DFT results

When a C atom (in a molecule with no bond to the surface; bonded to 3 H and C; one of 3 alike) of intact adsorbed PEt3 on silanol-terminated SiO₂ (α-cristobalite, (101) face) with 4.9 single ≡Si–OH sites per nm² (surface coverage 0.61 nm⁻²) is calculated with HSE06 ΔSCF on r2SCAN+rVV10 geometries (remark: its lab check passed, but had no case like this), the EB(C 1s) (adsorbate-free surface E_vac = 0, calibrated to one experimental line) is 290.32 eV.
We ran PBEsol ΔSCF on r2SCAN+rVV10 geometries on a C atom (bonded to H, O and 2 C) of intact adsorbed iPrOH on (0001)-oriented wurtzite-phase ZnO, surface-hydroxylated to 5.6 bridging OH groups/nm² (surface coverage 0.92 nm⁻²) (remark: the slab has an unscreened polarization field; the slab's own field lowers the top's lines by roughly 0.2 eV against the substrate's; at best metastable, as a reacted form is lower; a bond of the surface opens) and found that its EB(C 1s) (adsorbate-free surface E_vac = 0, calibrated to one experimental line) is 290.05 eV.
We ran HSE06 ΔSCF on r2SCAN+rVV10 geometries on a C atom (in C6H17N2Si; bonded to 3 H and N; C-N 1.50 Å; one of 3 alike) of reacted SiMe2(NMe2)2 (split into C6H17N2Si (on N and Si) and H (on N)) on bare (0001)-oriented β-Si₃N₄ surface (surface coverage 0.67 nm⁻²) (remark: its lab check passed, but had no case like this; the surface is metastable, as it has a lower form; other products may be lower) and found that its EB(C 1s) (adsorbate-free surface E_vac = 0, calibrated to one experimental line) is 291.68 eV.
When a C atom (bonded to H and 2 C, and to 2 W of the surface; one of 3 alike) of intact adsorbed (benzene)(1,3-cyclohexadiene)ruthenium on pristine tungsten (110) substrate (surface coverage 0.88 nm⁻²) is calculated with r2SCAN ΔSCF on r2SCAN+rVV10 geometries (remark: its lab check passed, but had no case like this; partly dissociated, with a bond stretched by over 18%), the C 1s BE (vs. EF, one-point calibration to experiment) is 284.32 eV.
When a C atom (bonded to 2 C and F, and to Zr of the surface) of intact adsorbed hexafluorobutadiene on (1̄11)-oriented monoclinic ZrO₂ after surface hydroxylation (4.5 × 10¹⁴ OH/cm² in bridging sites) (surface coverage 0.75 nm⁻²) is calculated with r2SCAN ΔSCF on r2SCAN+rVV10 geometries (remark: its lab check passed, but had no case like this), the EB(C 1s) (adsorbate-free surface E_vac = 0, calibrated to one experimental line) is 290.51 eV.
We ran HSE06 ΔSCF on r2SCAN+rVV10 geometries on a C atom (in CH3; bonded to 3 H, and to Ge of the surface) of reacted InMe3 (split into C2H6In (on O) and CH3 (on Ge)) on Ge(100)-(2×1), with one OH and one H on each dimer, and every OH on the same side of the row (coverage 0.78 per nm²) (remark: its lab check passed, but had no case like this; other products may be lower) and found that its EB(C 1s) (adsorbate-free surface E_vac = 0, calibrated to one experimental line) is 288.89 eV.
We ran HSE06 ΔSCF on r2SCAN+rVV10 geometries on a C atom (in C13H17HfO; bonded to 3 H and O) of reacted Hf(MeCp)2Me(OMe) (split into C13H17ClHfO (with Cl from the slab, with no bond to the surface) and CH3 (on Si)) on Si(100)-(2×1), with one Cl on each dimer atom (coverage 0.42 per nm²) (remark: its lab check passed, but had no case like this; other products may be lower) and found that its EB(C 1s) (adsorbate-free surface E_vac = 0, calibrated to one experimental line) is 291.24 eV.
We ran PBEsol ΔSCF on r2SCAN+rVV10 geometries on a C atom (in CO; bonded to O, and to 3 Ni of the surface) of reacted Mo(CO)6 (split into C5MoO5 (on Ni) and CO (on Ni)) on pristine nickel (111) substrate (surface coverage 1.20 nm⁻²) (remark: its lab check passed, but had no case like this; other products may be lower) and found that its C 1s BE (vs. EF, one-point calibration to experiment) is 285.41 eV.
When a C atom (in C9H17N2Zr; bonded to H, 2 C and Zr; one of 5 alike) of the adsorbed product of the step O-H* + ZrCp(NMe2)3 → O-Zr(C5H5)(NMe2)2* + HNMe2 on hydroxylated monoclinic HfO2(001), with 7.6 bridging OH per nm² (coverage 0.95 per nm²) is calculated with r2SCAN ΔSCF on r2SCAN+rVV10 geometries (remark: its lab check passed, but had no case like this; the product may have lower forms), the EB(C 1s) (adsorbate-free surface E_vac = 0, calibrated to one experimental line) is 289.79 eV.
We ran r2SCAN ΔSCF on r2SCAN+rVV10 geometries on a C atom (in a molecule with no bond to the surface; bonded to H, 2 C and Hf; one of 5 alike) of intact adsorbed HfCp(NMe2)3 on bare MgO(100) (coverage 0.71 per nm²) (remark: its lab check passed, but had no case like this) and found that its EB(C 1s) (adsorbate-free surface E_vac = 0, calibrated to one experimental line) is 289.96 eV.
We ran RPBE ΔSCF on r2SCAN+rVV10 geometries on a C atom (bonded to H, 2 C and Ru; one of 4 alike) of intact adsorbed tricarbonyl(1,3-cyclohexadiene)ruthenium on pristine cobalt (0001) substrate (surface coverage 1.19 nm⁻²) (remark: its lab check passed, but had no case like this) and found that its C 1s BE (vs. EF, one-point calibration to experiment) is 284.03 eV.
We ran PBEsol ΔSCF on r2SCAN+rVV10 geometries on a C atom (in C3H8N; bonded to 3 H and C) of reacted Hf(NEtMe)4 (split into C9H24HfN3 (on Mo and O) and C3H8N (on Mo)) on Mo(110) with half a monolayer of O adsorbed at three-fold hollows in a (2×1) pattern (surface coverage 0.55 nm⁻²) (remark: its lab check passed, but had no case like this; other products may be lower) and found that its C 1s BE (vs. EF, one-point calibration to experiment) is 284.71 eV.
We ran r2SCAN ΔSCF on r2SCAN+rVV10 geometries on a C atom (in C4F4; bonded to C, and to 3 Al of the surface) of reacted hexafluorobutadiene (split into 2 × F (on Al) and C4F4 (on Al)) on pristine aluminum (111) substrate (surface coverage 0.91 nm⁻²) (remark: its lab check passed, but had no case like this; other products may be lower) and found that its C 1s BE (vs. EF, one-point calibration to experiment) is 282.35 eV.
We ran HSE06 ΔSCF on r2SCAN+rVV10 geometries on a C atom (in C6H18N3Ti; bonded to 3 H and N; one of 6 alike) of the adsorbed product of the step O-H* + Ti(NMe2)4 → O-Ti(NMe2)3* + HNMe2 on hydroxylated β-Ga₂O₃(010) surface with 5.8 terminal and 5.8 bridging OH groups per nm² (surface coverage 0.73 nm⁻²) (remark: its lab check passed, but had no case like this; the product may have lower forms) and found that its EB(C 1s) (adsorbate-free surface E_vac = 0, calibrated to one experimental line) is 290.56 eV.
We ran PBEsol ΔSCF on r2SCAN+rVV10 geometries on a C atom (in C3H7Si; bonded to 2 H and Si, and to 3 Ti of the surface; one of 2 alike) of reacted SiMe3Cl (split into C3H7Si (on Ti), 2 × H (on Ti) and Cl (on Ti)) on pristine titanium (0001) substrate (surface coverage 0.84 nm⁻²) (remark: its lab check passed, but had no case like this; other products may be lower) and found that its C 1s BE (vs. EF, one-point calibration to experiment) is 283.72 eV.
We ran HSE06 ΔSCF on r2SCAN+rVV10 geometries on a C atom (in C7H11HfN; bonded to 3 H and N; one of 2 alike) of the adsorbed product of the step O-H* + O-Hf(C5H5)(NMe2)2* → (O)2Hf(C5H5)(NMe2)* + HNMe2 (earlier: HfCp(NMe2)3 binds at O-H and loses NMe2 as HNMe2) on hydroxylated h-La₂O₃(0001) with 10.0 OH nm⁻² (surface coverage 0.83 nm⁻²) (remark: its lab check passed, but had no case like this; one of several forms of this termination; the surface is metastable, as it has a lower form; the product may have lower forms; a little less sure, as it converged slowly) and found that its EB(C 1s) (adsorbate-free surface E_vac = 0, calibrated to one experimental line) is 289.87 eV.
When a C atom (in C6H16NSi; bonded to H, 2 C and N; one of 2 alike) of reacted SiH3(NiPr2) (split into C6H16NSi (on Al and N) and H (on Al)) on bare, unpassivated (101̄0) AlN (surface coverage 1.08 nm⁻²) is calculated with HSE06 ΔSCF on r2SCAN+rVV10 geometries (remark: its lab check passed, but had no case like this; other products may be lower), the EB(C 1s) (adsorbate-free surface E_vac = 0, calibrated to one experimental line) is 291.67 eV.
We ran HSE06 ΔSCF on r2SCAN+rVV10 geometries on a C atom (in C2F3O2; bonded to 2 O and C) of the adsorbed product of the step OH* + CF3COOH → O2CCF3* + H2O on OH-terminated bixbyite In₂O₃(111) with a bridging OH density of 3.4 nm⁻² (surface coverage 0.56 nm⁻²) (remark: its lab check passed, but had no case like this; the product may have lower forms; less sure, as electrons probably drifted into a level that the hole pulls down) and found that its EB(C 1s) (adsorbate-free surface E_vac = 0, calibrated to one experimental line) is 293.79 eV.
When a surface C atom (bonded to 3 C, and to Hf of the adsorbate; 0.1 Å above the adsorbate-free surface's top heavy atom) beside the adsorbed product of the step C-H* + Hf(NMe2)4 → C-Hf(NMe2)3* + HNMe2 on fully hydrogen-passivated diamond(111) surface, one H on every top C (surface coverage 1.14 nm⁻²) is calculated with PBEsol ΔSCF on r2SCAN+rVV10 geometries (remark: its lab check passed, but had no case like this; the product may have lower forms), the EB(C 1s) (adsorbate-free surface E_vac = 0, calibrated to one experimental line) is 287.15 eV and the C 1s binding energy shift relative to the substrate peak is -1.23 eV.
We ran r2SCAN ΔSCF on r2SCAN+rVV10 geometries on a C atom (in C2H5Zn; bonded to 3 H and C) of the adsorbed product of the step O-H* + ZnEt2 → O-ZnEt* + C2H6 on TiN(111), with a full layer of O in the places of the next N, and H on one O in three (coverage 1.08 per nm²) (remark: its lab check passed, but had no case like this; an idealized termination; the product may have lower forms; the hole is probably overscreened in this small cell) and found that its C 1s BE (vs. EF, one-point calibration to experiment) is 285.69 eV.
We ran r2SCAN ΔSCF on r2SCAN+rVV10 geometries on a C atom (in C2H5Zn; bonded to 3 H and C) of the adsorbed product of the step ZnEt2 → ZnEt* + Et* on bare InP(110) (coverage 0.68 per nm²) (remark: its lab check passed, but had no case like this; the product may have lower forms) and found that its EB(C 1s) (adsorbate-free surface E_vac = 0, calibrated to one experimental line) is 289.64 eV.
When a C atom (in C6H8N, which has no bond to the surface; bonded to H and 2 C; one of 5 alike) of reacted aniline (turned into C6H8N (with H from the slab, with no bond to the surface)) on hydroxylated (0001)-oriented α-Al₂O₃ slab with 5.1 singly coordinated and 5.1 bridging OH groups per nm² (surface coverage 0.73 nm⁻²) is calculated with PBEsol ΔSCF on r2SCAN+rVV10 geometries (remark: other products may be lower), the EB(C 1s) (adsorbate-free surface E_vac = 0, calibrated to one experimental line) is 291.22 eV.
When a C atom (bonded to O and 2 C, and to Ge of the surface) of intact adsorbed acetylacetone (enol) on bare Si0.5Ge0.5(100), with buckled dimers (p(2×2)) (coverage 0.82 per nm²) is calculated with PBEsol ΔSCF on r2SCAN+rVV10 geometries (remark: one random arrangement of the alloy), the EB(C 1s) (adsorbate-free surface E_vac = 0, calibrated to one experimental line) is 290.58 eV.
We ran r2SCAN ΔSCF on r2SCAN+rVV10 geometries on a C atom (in C3H9Si; bonded to 3 H and Si; one of 3 alike) of the adsorbed product of the step SiHMe3 → SiMe3* + H* on pristine platinum (111) substrate (surface coverage 0.94 nm⁻²) (remark: its lab check passed, but had no case like this; the program warned about the relaxation's electronic state; the product may have lower forms) and found that its C 1s BE (vs. EF, one-point calibration to experiment) is 282.88 eV.